Computed values

a (1 1 0)-oriented Ir3Nb2Mg surface (P4/mmm) (8.3 Å thick layer) was studied in mBEEF (remark: doubtful), where its D(E) averaged from about 0.2 eV below to about 0.2 eV above E_F equals 0.632 states/eV per atom. Within DFT-r2SCAN, a (1 1 0)-oriented AlMoNbTi surface (P4mm) (9.2 Å thick layer) is found to have a D(E) averaged from about 0.2 eV below to about 0.2 eV above E_F of 0.773 states/eV per atom. Within DFT-PBEsol, a (1 1 0)-oriented CrNb2Ta2N5 surface (I4mm) (4.3 Å thick layer) (remark: not the ground state) is found to have a D(E) averaged from about 0.2 eV below to about 0.2 eV above E_F of 0.547 states/eV per atom, a spin polarisation near the Fermi level of -0.60 % and a highest spin moment of any atom of 1.101 Bohr magnetons. Within DFT-r2SCAN, a (11-20)-oriented PtLuP surface (P-6m2) (8.1 Å thick layer) is found to have a D(E) averaged from about 0.2 eV below to about 0.2 eV above E_F of 0.313 states/eV per atom. Within DFT-HSE06, GaZnPdRh (P4mm) is found to have a D(E) averaged from about 0.2 eV below to about 0.2 eV above E_F of 0.233 states/eV per atom and a Fermi velocity averaged over the Fermi surface of 7.981 10⁵ m/s. Within DFT-r2SCAN, FeMo2Ta3 (P4/mmm) is found to have a D(E) averaged from about 0.2 eV below to about 0.2 eV above E_F of 0.643 states/eV per atom, a spin polarisation near the Fermi level of 22.53 % and a highest spin moment of any atom of 1.793 Bohr magnetons. Within DFT-PBEsol, a (0 0 1)-oriented InCo4O8 surface (F-43m) (12.2 Å thick layer) is found to have a D(E) averaged from about 0.2 eV below to about 0.2 eV above E_F of 0.689 states/eV per atom, a spin polarisation near the Fermi level of -62.51 % and a highest spin moment of any atom of 0.378 Bohr magnetons. a (0 0 1)-oriented Au2Ni surface (C2/m) (13.4 Å thick layer) was studied in DFT (LDA), where its D(E) averaged from about 0.2 eV below to about 0.2 eV above E_F equals 0.921 states/eV per atom, its spin polarisation near the Fermi level equals -37.13 % and its highest spin moment of any atom equals 0.271 Bohr magnetons. A (11-20) film of VWZr2C4 (t ≈ 8 Å, outermost Zr atoms replaced with Hf) was studied in DFT-PBEsol, where its D(E) averaged from about 0.2 eV below to about 0.2 eV above E_F equals 0.402 states/eV per atom. Within DFT-HSE06, the (101) surface of YCuBi2 (P4/nmm) (8.1 Å film) is found to have a D(E) averaged from about 0.2 eV below to about 0.2 eV above E_F of 0.119 states/eV per atom. Within DFT-r2SCAN, a (110) film of VO2 (t ≈ 13 Å, outermost O atoms replaced with Se) is found to have a D(E) averaged from about 0.2 eV below to about 0.2 eV above E_F of 0.341 states/eV per atom, a spin polarisation near the Fermi level of 92.41 % and a highest spin moment of any atom of 1.199 Bohr magnetons. The (001) surface of CsF2 (I4/mmm) (10.7 Å film) was studied in vdW-DF3-opt1, where its D(E) averaged from about 0.2 eV below to about 0.2 eV above E_F equals 0.927 states/eV per atom. Within DFT-r2SCAN, a (1 0 0)-oriented NiPd6Co2 surface (Fmmm) (7.6 Å thick layer) is found to have a D(E) averaged from about 0.2 eV below to about 0.2 eV above E_F of 0.890 states/eV per atom, a spin polarisation near the Fermi level of -64.08 % and a highest spin moment of any atom of 2.333 Bohr magnetons. The (010) surface of GaAlAsSb (Cm) (10.6 Å film) was studied in DFT-r2SCAN (remark: doubtful), where its D(E) averaged from about 0.2 eV below to about 0.2 eV above E_F equals 0.310 states/eV per atom. Within DFT-HSE06, WNb2Si2 (P4/mbm) is found to have a D(E) averaged from about 0.2 eV below to about 0.2 eV above E_F of 0.422 states/eV per atom. Within vdW-DF3-opt1, a (1 0 0)-oriented AlAuTa2 surface (I4/mmm) (5.8 Å thick layer) is found to have a D(E) averaged from about 0.2 eV below to about 0.2 eV above E_F of 0.854 states/eV per atom. Within r²SCAN+SOC, a (3 1 1)-oriented Sn2Rh surface (Fm-3m) (11.4 Å thick layer) is found to have a D(E) averaged from about 0.2 eV below to about 0.2 eV above E_F of 0.448 states/eV per atom. CuTiZr2 (P4/mmm) was studied in r²SCAN+D3(BJ)-ATM, where its D(E) averaged from about 0.2 eV below to about 0.2 eV above E_F equals 0.719 states/eV per atom and its Fermi velocity averaged over the Fermi surface equals 2.927 10⁵ m/s. Within BEEF-vdW, a (1 0 1)-oriented AuMoV2 surface (P4/nmm) (9.0 Å thick layer) is found to have a D(E) averaged from about 0.2 eV below to about 0.2 eV above E_F of 1.103 states/eV per atom. Within DFT-r2SCAN, a (1 0 0)-oriented Pt8Fe surface (I4/mmm) (8.3 Å thick layer) is found to have a D(E) averaged from about 0.2 eV below to about 0.2 eV above E_F of 0.975 states/eV per atom, a spin polarisation near the Fermi level of -17.26 % and a highest spin moment of any atom of 3.569 Bohr magnetons. Within HISS, the (110) surface of Ti3FeRh2 (P4/mmm) (6.2 Å film) (remark: doubtful) is found to have a D(E) averaged from about 0.2 eV below to about 0.2 eV above E_F of 0.639 states/eV per atom. Within DFT-PBEsol, GaCu2Mn (Fm-3m) is found to have a D(E) averaged from about 0.2 eV below to about 0.2 eV above E_F of 0.331 states/eV per atom, a Fermi velocity averaged over the Fermi surface of 7.416 10⁵ m/s, a spin polarisation near the Fermi level of 1.63 %, an isotropic shear modulus μ (Hill approximation) of 34.63 GPa, an isotropic Young's modulus in the Voigt–Reuss–Hill (VRH) scheme of 96.10 GPa and an elastic stiffness coefficient c11 of 145.8 GPa. Within rVV10, a sheet of BiZnMg (C2/m) (thickness 1 layer) is found to have a D(E) averaged from about 0.2 eV below to about 0.2 eV above E_F of 0.216 states/eV per atom. Within r²SCAN-L, Sr2P (R-3m) is found to have a D(E) averaged from about 0.2 eV below to about 0.2 eV above E_F of 0.488 states/eV per atom and a Fermi velocity averaged over the Fermi surface of 3.595 10⁵ m/s.